Calculated properties

strontium- and tungsten-codoped HfO2, space group Pbcn (No. 60), cation-site fractions 6.25% Sr and 6.25% W, zero pressure, one Hf28Sr2W2O64 SQS by r2SCAN (remark: not checked against measurements) -> energy difference from the polar Pca2_1 phase, E − E(Pca2_1) -4.2 meV per formula unit
AlN, Hf replacing Al next to Hf replacing Al (HfAl–HfAl), charge 0, spin 1, about Cs symmetry, nucleus: Al with 4 N at 1.88 to 1.91 Å, 3.04 Å from the atom with the most spin by HSE06 (remark: the ground state is unsure; the isotropic part lacks core polarization) -> smallest-magnitude principal value of the ²⁷Al hyperfine tensor -0.01 MHz, intermediate-magnitude principal value of the ²⁷Al hyperfine tensor 0.45 MHz, largest-magnitude principal component of A(²⁷Al) 6.92 MHz
gaseous WO(CH3)3F by ωB97X-D3(BJ) -> dipole moment 0.26 D
amorphous In-Ga mixed oxide with a molar In-to-Ga ratio of 1:1, O atom (bonded to 1 In and 2 Ga; 3.51 Å from the defect) at an O vacancy (charge +2; the missing O was bonded to 2 In and 2 Ga; nearest metals Ga at 2.0 Å, Ga at 2.1 Å, In at 2.4 Å, In at 2.5 Å and Ga at 3.2 Å) by r2SCAN (remark: such values missed their lab check; a learned potential made the glass) -> ¹⁷O C_Q 4.15 MHz, EFG tensor asymmetry 0.68
single In adatom on the bare W termination of WC(0001) by r2SCAN+rVV10 -> nearest-neighbour distance to W at the saddle point for the most facile hop 2.94 Å, Δz from the clean surface's topmost atom, at the saddle point of the hop with the lowest activation energy 2.61 Å, QTAIM (Bader) charge at the saddle point of the lowest-barrier hop 0.27 e, Hirshfeld spin moment (absolute value) of the diffusing adatom at the top of the lowest hopping barrier 0.00 μ_B
aqueous cleavage of the Si-O bond of Si((CH2)3NH2)(OH)2-OSiH3 (a cluster model of a low-k film or a silane's monolayer) by acid hydrolysis with H3O⁺, 1 M etchant, 3 more waters treated explicitly, associative channel by ωB97M-V/SMD//B3LYP-D4 (remark: this method missed its lab check; in ωB97M-V/SMD it lies below a neighboring minimum, so is no barrier from that side) -> ΔG‡(TS2, H transfer) measured from the separated reactants at 25 °C 57.3 kJ/mol, Gibbs energy of the third activated complex (breaking of the Si-O bond and transfer of H) minus that of the separated reactants at 25 °C 48.5 kJ/mol
amorphous Ga-Zn oxide (Ga:Zn = 1:1), O atom (neighbours Ga at 1.87 Å (which has 4 O), Ga at 1.90 Å (3 O), Zn at 2.05 Å (4 O); 2.06 Å from the defect) at an O vacancy (charge 0; the missing O was bonded to 2 Ga and 1 Zn; nearest metals Ga at 1.4 Å, Zn at 1.9 Å, Ga at 2.0 Å, Ga at 3.3 Å and Ga at 3.4 Å), 1 eV broadening, energy scale calibrated to ZnO's measured peak by r2SCAN with half a core hole (remark: not checked against measurements; a learned potential made the glass) -> O K-edge XAS peak cross-section (1st of 2 peaks) 1.23 Mb, σ_abs at O K-edge peak 2 of 2 0.47 Mb
gaseous ZnH(OiPr), name: hydrido(isopropoxo)zinc by G0W0@ωB97X-D3(BJ)//ωB97X-D3(BJ) (remark: not checked against measurements) -> binding energy of the occupied level numbered 14 from the HOMO, degenerate sets counted once 24.3 eV, binding energy of the occupied level numbered 15 from the HOMO, degenerate sets counted once 29.7 eV
amorphous In-Zn mixed oxide with a molar In-to-Zn ratio of 5:1, In atom (bonded to 6 O; 3.94 Å from the defect) at an O vacancy holding one H (charge -1; as H on metal; the missing O was bonded to 4 In; nearest metals In at 2.0 Å, In at 2.2 Å, In at 2.3 Å, In at 2.4 Å and Zn at 3.3 Å) by r2SCAN (remark: such values missed their lab check, which had only other elements; a learned potential made the glass; it may ionize in a larger cell; metals trap two of the electrons, and in HSE06 such forms are almost never as stable as charge +1) -> ¹¹⁵In quadrupolar coupling constant C_Q 195 MHz, EFG tensor asymmetry 0.45
Sn on Si's site near the interface of SiO2 on Si0.75Ge0.25(001) strained to Si, 1.1 Å deep in the a-SiO2 layer measured from interface 1, bonded to 4 O by HSE06 (remark: one site in one model) -> net spin polarization N↑ − N↓ in charge state 0 0.00 μ_B, shortest interatomic distance from the Sn atom to a bonded neighbour, O, charge state 0 1.956 Å, intrinsic atomic orbital (IAO) partial charge of Sn in charge state 0 1.36 e
amorphous In-Zn oxide (In:Zn = 1:1), O atom (bonded to 1 In and 3 Zn; 3.52 Å from the defect) at interstitial H (charge -1; as a hydroxyl; nearest metals Zn at 2.5 Å, Zn at 2.7 Å, In at 2.8 Å, In at 2.8 Å and In at 3.0 Å) by r2SCAN (remark: not checked against measurements; a learned potential made the glass; it may ionize in a larger cell; metals trap two of the electrons, and in HSE06 such forms are almost never as stable as charge +1; without the cell's charged background, about 0.2 eV higher per unit of positive charge; with the core hole its sign may differ) -> O 1s binding energy shift without final-state effects, relative to the O average in the defect-free film -0.25 eV, O 1s BE shift (initial state only, same atom, defective minus pristine) -0.53 eV
polar orthorhombic (Pca21) ZrO2 with Y on 3.12% of the cation sites and H on 1.56% of the anion sites, stress-free, one quasi-random Zr31YO63H cell, single domain, axis 1 the long one and 3 along the polarization as counted from fluorite by r2SCAN (remark: not checked against measurements) -> C11 349 GPa, C22 382 GPa, C33 376 GPa, C23 126 GPa, C13 102 GPa, C12 135 GPa
hexagonal ZrB2 [No. 191], Sc diffusion via vacancies, on the Zr sublattice, in a pair with one Zr vacancy by r2SCAN (remark: this method missed its lab check; may not be converged with the cell's size) -> activation energy of diffusion at a fixed vacancy concentration 6.08 eV
MoO2Cl2 adsorbed on hydroxylated tetragonal SrTiO3(001), SrO-terminated, with 3.3 OH bridging two Sr and 3.3 lattice OH per nm², molecular adsorption, coverage 0.83 nm⁻² by HSE06-D3//r2SCAN+rVV10 (remark: not checked against measurements; the real surface's reconstruction is left out; the surface is metastable, as it has a lower form; at best metastable, as a reacted form is lower in r2SCAN+rVV10) -> adsorption energy (negative if bound) -3.45 eV
gas-phase WF6 + Ga(CH3)3 ligand-exchange product complex before dissociation into W(CH3)F5 and Ga(CH3)2F, S = 0 by ωB97X-D3(BJ) -> tungsten–fluorine distance for the bond that the reaction cleaves 2.08 Å, W–F Mayer BO (bond cleaved in the reaction) 0.51, gallium–carbon distance for the bond that the reaction cleaves 4.41 Å, Ga–C Mayer BO (bond cleaved in the reaction) 0.00, tungsten–carbon distance for the bond that the reaction forms 2.12 Å, W-C Mayer bond order (bond formed by the reaction) 1.08
non-crystalline Ga2O3, O atom (bonded to 3 Ga at 1.78 to 1.96 Å), quenched sample no. 5, free of defects by r2SCAN with semicore states (remark: such values missed their lab check; a learned potential made the glass) -> ¹⁷O C_Q 4.84 MHz